Simulation summary

Compound; Symmetry; Case; Functional; Result
face-centered cubic platinum; -; (110) face, t_film = 15.2 Å; PBEsol; "mean distance to the nearest neighbour 2.708 Å; distance between the film's outermost nuclei 13.59 Å; shortest distance between two atoms 2.671 Å"
cobalt chloride (CoCl2); P-3m1, No. 164; two-dimensional structure, 3 ML; rev-vdW-DF2; "mean distance to the nearest neighbour 2.415 Å; height between the outermost atoms 14.14 Å; mean spacing of the layers 5.726 Å"
Ru2FePb; Fm-3m, No. 225; (110) face, t_film = 6.6 Å; PBEsol; "mean distance to the nearest neighbour 2.585 Å; distance between the film's outermost nuclei 5.304 Å; shortest distance between two atoms 2.506 Å"
GeAsSe; Pnna, No. 52; two-dimensional structure, 2 ML; r²SCAN+D3(BJ); "mean distance to the nearest neighbour 2.391 Å; height between the outermost atoms 9.364 Å; mean spacing of the layers 5.997 Å"
AuCu2Sn3; C2/m, No. 12; (110) face, t_film = 12.4 Å; PBEsol; "mean distance to the nearest neighbour 2.608 Å; distance between the film's outermost nuclei 11.41 Å; shortest distance between two atoms 2.518 Å"
W2Mo5; C2/m, No. 12; (001) face, t_film = 5.2 Å; PBEsol; "mean distance to the nearest neighbour 2.553 Å; distance between the film's outermost nuclei 4.113 Å; shortest distance between two atoms 2.543 Å"
ordered GaAs0.6Sb0.4; C2, No. 5; (100) face, t_film = 14.1 Å; PBE; "mean distance to the nearest neighbour 2.552 Å; distance between the film's outermost nuclei 13.35 Å; shortest distance between two atoms 2.474 Å"
Al3N2As; P3m1; (11-20) surface, 9.8 Å film; PBEsol; "mean distance to the nearest neighbour 1.968 Å; distance between the film's outermost nuclei 10.16 Å; shortest distance between two atoms 1.807 Å"
ordered NiGe0.5Si0.5; Pmn2_1, No. 31; (010) face, t_film = 5.3 Å; PBE; "mean distance to the nearest neighbour 2.355 Å; distance between the film's outermost nuclei 4.594 Å; shortest distance between two atoms 2.294 Å"
w-BN; P63mc; (10-10) surface, 4.4 Å film; PBE; "mean distance to the nearest neighbour 1.423 Å; distance between the film's outermost nuclei 4.041 Å; shortest distance between two atoms 1.423 Å"
V2N3; P-3m1, No. 164; (10-10) face, t_film = 7.2 Å; PBEsol; "mean distance to the nearest neighbour 1.684 Å; distance between the film's outermost nuclei 5.900 Å; shortest distance between two atoms 1.285 Å"
PbFCl-type BaFI; -; (100) face, t_film = 9.2 Å; PBEsol; "mean distance to the nearest neighbour 2.875 Å; distance between the film's outermost nuclei 7.295 Å; shortest distance between two atoms 2.544 Å"